Computed values

According to HSE06+D3(BJ), ScAuTe3 [Cmc2_1] has a N(E) within ~0.2 eV of EF of 0.306 states/eV per atom.
At the BLYP level, MoAgNi2 [Pmm2] (on the lattice of MoRuNi2) shows a N(E) within ~0.2 eV of EF of 1.131 states/eV per atom and an average electron speed at the Fermi level of 2.272 10⁵ m/s.
At the r2SCAN+SOC level, Sr3In2SnGe [Imm2] (on the lattice of Sr3Al2SnGe) shows a N(E) within ~0.2 eV of EF of 0.268 states/eV per atom.
At the r²SCAN level, Zn6In2N [Fm-3m] (remark: doubtful: the k-mesh, or the interpolation on it, may be too coarse) shows a N(E) within ~0.2 eV of EF of 0.227 states/eV per atom.
At the GGA-PBEsol level, NbMo4Pt2Al [P-4m2] shows a N(E) within ~0.2 eV of EF of 0.822 states/eV per atom, a Hill shear modulus of 86.24 GPa, a Young's modulus (Voigt–Reuss–Hill average) of 232.2 GPa, an elastic tensor component C11 of 453.4 GPa, an elastic tensor component C12 of 180.1 GPa and an elastic tensor component C13 of 145.1 GPa.
According to r²SCAN, ordered Ta0.2Nb0.8N [P-6m2] has a N(E) within ~0.2 eV of EF of 0.064 states/eV per atom.
According to HSE, La2CdCu [Pm] (on the lattice of La2AuCu) has a N(E) within ~0.2 eV of EF of 0.836 states/eV per atom and an average electron speed at the Fermi level of 2.529 10⁵ m/s.
According to HISS+SOC, Ca2ZnY [P4mm] has a N(E) within ~0.2 eV of EF of 0.881 states/eV per atom and an average electron speed at the Fermi level of 2.891 10⁵ m/s.
At the HSE12s level, TaW [P4/nmm] shows a N(E) within ~0.2 eV of EF of 0.543 states/eV per atom and an average electron speed at the Fermi level of 7.882 10⁵ m/s.
According to HSE, TiCu2Si [F-43m] has a N(E) within ~0.2 eV of EF of 0.455 states/eV per atom and an average electron speed at the Fermi level of 4.313 10⁵ m/s.
At the r2SCAN+rVV10 level, Al3Ge [Fm-3m] (remark: doubtful: the k-mesh, or the interpolation on it, may be too coarse) shows a N(E) within ~0.2 eV of EF of 0.351 states/eV per atom and an average electron speed at the Fermi level of 13.68 10⁵ m/s.
According to DFT-LDA, 1T-NbSe2 [P-3m1] (+0.75% uniaxial strain along [1-100]) has a N(E) within ~0.2 eV of EF of 0.533 states/eV per atom, an average electron speed at the Fermi level of 5.260 10⁵ m/s, an elastic strain energy of 0.446 meV atom⁻¹ and a uniaxial stress (+ tensile, − compressive) of 1.010 GPa.
According to r2SCAN+SOC, Hf3N2 [R-3m] (on the lattice of Ti3N2) has a N(E) within ~0.2 eV of EF of 0.295 states/eV per atom.
At the GGA-PBEsol level, Zr4CN3 [R-3m] (at 6 GPa) shows a N(E) within ~0.2 eV of EF of 0.292 states/eV per atom.
According to GGA-PBEsol, Nb3TiC2Ge2 [P3m1] has a N(E) within ~0.2 eV of EF of 0.477 states/eV per atom, a Hill shear modulus of 92.64 GPa, a Young's modulus (Voigt–Reuss–Hill average) of 239.8 GPa, an elastic tensor component C11 of 274.7 GPa, an elastic tensor component C12 of 137.7 GPa and an elastic tensor component C13 of 162.0 GPa.
According to GGA-PBEsol, Mg4Cu2SnGe [P-6m2] has a N(E) within ~0.2 eV of EF of 0.355 states/eV per atom, a Hill shear modulus of 17.34 GPa, a Young's modulus (Voigt–Reuss–Hill average) of 47.45 GPa, an elastic tensor component C11 of 94.73 GPa, an elastic tensor component C12 of 76.26 GPa and an elastic tensor component C13 of 34.63 GPa.
At the r2SCAN+SOC level, TiNb4 [R-3m] shows a N(E) within ~0.2 eV of EF of 1.404 states/eV per atom.
According to r²SCAN, V3W2 [I4/mmm] has a N(E) within ~0.2 eV of EF of 1.023 states/eV per atom.
According to DFT-LDA, TaCu [P4/nmm] has a N(E) within ~0.2 eV of EF of 0.891 states/eV per atom and an average electron speed at the Fermi level of 3.177 10⁵ m/s.
According to GGA-PBEsol, inverse Heusler Mn2NiGa [F-43m] (remark: doubtful) has a N(E) within ~0.2 eV of EF of 0.784 states/eV per atom, an average electron speed at the Fermi level of 1.981 10⁵ m/s, a spin polarization near the Fermi level of -45.98 % and a max. atomic spin moment ms of 2.852 Bohr magnetons.
At the r²SCAN level, MgTi2Pt2 [Immm] shows a N(E) within ~0.2 eV of EF of 0.666 states/eV per atom, a spin polarization near the Fermi level of 1.06 %, a max. atomic spin moment ms of 0.559 Bohr magnetons, an isotropically averaged Drude plasma energy of 3.813 eV and a ρ0λ averaged over transport directions of 14.02 10⁻¹⁶ Ω m².
At the HISS level, HfRuRhIn [F-43m] shows a N(E) within ~0.2 eV of EF of 0.064 states/eV per atom.
At the DFT-LDA level, TaWZr2C4 [P2/m] shows a N(E) within ~0.2 eV of EF of 0.302 states/eV per atom.
According to r²SCAN, WPtAl2 [P4/mmm] has a N(E) within ~0.2 eV of EF of 0.432 states/eV per atom, an average electron speed at the Fermi level of 7.028 10⁵ m/s, an isotropically averaged Drude plasma energy of 6.601 eV, an in-plane Drude plasma frequency of 6.267 eV, a ħω_p,c of 7.223 eV and a ρ0λ averaged over transport directions of 9.011 10⁻¹⁶ Ω m².